Task: estimate the r²SCAN with semicore states result for an In atom (bonded to 5 O at 2.00 to 2.42 Å) in a-InZnO (In:Zn = 1:1) (pristine, quenched model 3) (remark: such values missed their lab check, which had only other elements; a learned potential made the glass).
Answer: QCC C_Q for In-115 -315 MHz